Calculations on substitutional Mn on the Cd site at the (111) intrinsic stacking fault in CdTe (F-43m, #216) (charge state 0) with DFT-r2SCAN yield a local magnetic moment on Mn in the site adjacent to the fault plane of 4.56 Bohr magnetons and a magnetic moment of Mn far from the fault of 4.56 Bohr magnetons.
Calculations on the solute element Mn at the (110)-oriented free surface of Mo (Im-3m, #229) (stepped (5 4 -1) surface without reconstruction, 11.5 Å terraces, step edges parallel to [1-11] and decorated with Mn adatoms 8.1 Å apart) with RPBE on rescaled PBEsol geometries yield a local magnetic moment on Mn of 3.6 Bohr magnetons.